Calculated properties

crystal & symmetry & system & theory & remark & result \\
\hline
Ir$_4$Al$_3$Sn$_3$ & P2/m, no. 10 & - & PET-OMat-S (machine-learned potential) & - & ΔH$_f$ -0.45 eV atom⁻¹ \\
TiRu3Al2 & P4/mmm & neutral Ru vacancy (next to 8 Al), 24-atom cell, from the pure elements & optB86b-vdW & doubtful: it includes the strain energy of another functional's geometry & ΔE$_f$ 1.53 eV \\
(001)-oriented pyrite-type SnN$_2$ surface & - & 12.7 Å slab & GGA-PBEsol & - & electron affinity 3.94 eV \\
Sr2SnS3 & C2/c & (001) surface, 11.9 Å film & PET-MAD-S 1.6 (machine-learned potential) & - & γ$_{surf}$ 0.46 J/m2 \\
La$_3$Pd$_2$NiSn$_3$ & P31m, no. 157 & - & r²SCAN & - & a 7.686 angstrom; cell parameter along the c axis 4.117 angstrom \\
Co2PtNi3Al6 & P2/m & (100) surface, 12.2 Å film & r²SCAN & - & γ$_{surf}$ 1.97 J/m2 \\
Mg$_3$PdIn & - & film, in (001) orientation,, about 9 Å thick, orientation given in the ordered crystal's axes, with tin in place of the outermost indium & HSE & doubtful & workfunction 4.16 eV \\
TiTaMoCo & F-43m, no. 216 & - & GGA-PBEsol & - & lowest zone-center optical phonon frequency (negative if imaginary) 183.3 1/cm \\
(11-20)-oriented Pd$_2$AsTe surface & P-6m2, no. 187 & 9.9 Å slab & MGGAC & doubtful & average DOS within approximately ±0.2 eV of the Fermi level 0.489 states/eV per atom \\
CuAs$_2$Se & P3m1, no. 156 & freestanding sheet, number of layers: 2 & HSE06+D3(BJ) & - & calculated band-gap energy 0.00 eV \\
Zr2CrN3 & Immm & - & HSE & - & average DOS within approximately ±0.2 eV of the Fermi level 0.201 states/eV per atom; spin polarisation near the Fermi level -5.48 %; largest atomic spin magnetic moment 2.955 Bohr magnetons \\
(10-11)-oriented Au$_2$SnSb$_2$ surface & R-3m, no. 166 & 10.6 Å slab & r²SCAN & - & workfunction 4.67 eV \\
CoNi2Zn & P4/mmm & - & r²SCAN & - & a 2.535 angstrom; cell parameter along the c axis 6.929 angstrom; crystal density 9.015 g cm⁻³; mean nearest-neighbour distance 2.472 angstrom; shortest interatomic contact 2.451 angstrom \\
Y$_2$BiTe & R-3m, no. 166 & - & r²SCAN & - & a 4.426 angstrom; cell parameter along the c axis 21.57 angstrom \\
(001)-oriented MgIrGe surface & P4/nmm, no. 129 & 12.3 Å slab & SCAN+rVV10 & - & average DOS within approximately ±0.2 eV of the Fermi level 0.434 states/eV per atom \\
(10-11)-oriented ScCr$_6$Ge$_6$ surface & P6/mmm, no. 191 & 3.8 Å slab & GGA-PBEsol & doubtful: the cells may be in different spin or electronic states, so their differences needn't come from the stated change & workfunction 4.64 eV \\
Mn$_5$Fe$_5$Ga$_2$ & C2/m, no. 12 & $\mathrm{Mo_{Fe}}$ center (next to 3 Fe, 3 Ga and 6 Mn), dopant: Mo, 20% & AM05 & doubtful & average DOS within approximately ±0.4 eV of the Fermi level 1.039 states/eV per atom; spin polarisation near the Fermi level 9.67 %; cell spin magnetic moment 6.364 Bohr magnetons; largest atomic spin magnetic moment 1.823 Bohr magnetons \\
(11-20)-oriented Ir$_3$Co surface & P-6m2, no. 187 & 4.0 Å slab & HSE & - & average DOS within approximately ±0.2 eV of the Fermi level 0.435 states/eV per atom; spin polarisation near the Fermi level -23.21 %; largest atomic spin magnetic moment 2.428 Bohr magnetons \\
Ta$_3$Nb$_4$CN$_6$ & I4mm, no. 107 & $\mathrm{O_{N}}$ center (site 3 of 6), dopant: O, 8.33% & HSE & - & average DOS within approximately ±0.4 eV of the Fermi level 0.304 states/eV per atom \\
Pt$_2$Ge & P31m, no. 157 & $\mathrm{Ir_{Ge}}$ center (site 1 of 2), 1-in-9 replacement & BEEF-vdW & - & average DOS within approximately ±0.4 eV of the Fermi level 0.541 states/eV per atom \\
Mo$_2$Ir$_3$B$_5$ & Imm2, no. 44 & $\mathrm{Vac_{B}}^{0}$ center (site 3 of 3), 50-site supercell & r²SCAN & - & mean outward displacement of first-shell atoms from the defect site -0.050 angstrom; maximum atomic displacement in the host lattice 0.090 angstrom \\
InSb$_2$Se$_3$ & P-3m1, no. 164 & $\mathrm{Vac_{Sb}}^{0}$ center (3-fold site), 48-site supercell & DFT-LDA & - & largest atomic spin magnetic moment 0.208 Bohr magnetons \\
Ti5NiSb3 & P63/mcm & Mg substituting for Ti (8-fold site), 1 in 20 & HSE & - & average DOS within approximately ±0.4 eV of the Fermi level 0.430 states/eV per atom \\
(11-20)-oriented hexagonal gadolinium oxide surface & P-3m1, no. 164 & 7.4 Å slab & EV93 & - & ionization potential 3.55 eV \\
BeHfSi & P63/mmc & Sn substituting for Si, 1 in 24 & SOGGA & - & substitution energy 1.93 eV \\
calcium thiosilicate & Fddd, no. 70 & $\mathrm{Na_{Ca}}$ center, 1-in-8 replacement & MACE-MPA-0 (machine-learned potential) & - & substitution energy 2.09 eV \\
Ir$_2$RhAl$_3$ & P4/mmm, no. 123 & $\mathrm{Vac_{Rh}}^{0}$ center, 24-atom supercell, referenced to the pure elements & GGA-PBEsol & - & ΔE$_f$ 2.18 eV \\
Sc$_5$Ag$_4$In & P4/mmm, no. 123 & - & PET-OMAD-S (machine-learned potential) & - & lowest zone-center optical phonon frequency (negative if imaginary) 51.50 1/cm \\
(001)-oriented BaCaPb surface & Pnma, no. 62 & 9.6 Å slab & r²SCAN & - & electron affinity 2.08 eV \\
Ca$_4$Mn$_5$CuNi$_2$As$_8$ & Fmm2, no. 42 & - & PET-OMat-S (machine-learned potential) & - & speed of sound (shear waves, polycrystal) 1.734 km/s; Θ$_D$ (elastic) 223.3 K \\
Mg$_2$ZnS$_2$Se & Cmc2$_1$, no. 36 & $\mathrm{Cu_{Zn}}$ center, 1-in-8 replacement & HSE & - & substitution energy 2.02 eV \\
Hf$_3$Pt$_2$NiAl$_3$ & P-62m, no. 189 & - & GGA-PBEsol & without LO-TO splitting & highest phonon wavenumber at q = 0 (without LO–TO splitting) 306 1/cm \\